Calculated properties

r²SCAN predicts that a Ga dangling bond (backed by two As and one O) with added S near the interface of Al2O3 on cation-terminated In0.5Ga0.5As(001) (0.4 Å into the In0.5Ga0.5As from interface 1, the upper cation-terminated (001) face of In0.5Ga0.5As against Al2O3) (remark: one site in one model; the site was built around H, so may be tight; a lower structure may be missing; the passivant also bonds to other atoms; not checked against measurements) has a binding energy with respect to atomic S (positive = exothermic binding), q = +1 → +1 of 3.60 eV, a binding energy with respect to atomic S (positive = exothermic binding), q = 0 → 0 of 3.64 eV, a binding energy with respect to atomic S (positive = exothermic binding), q = -1 → -1 of 4.69 eV, an energy released on binding a free S atom when EF lies at the top of the In0.5Ga0.5As valence band of 3.60 eV, an energy released on binding a free S atom with the Fermi level in the middle of the In0.5Ga0.5As band gap of 3.60 eV and a BE w.r.t. free S atom (positive = bound, EF at In0.5Ga0.5As CB edge) of 3.78 eV.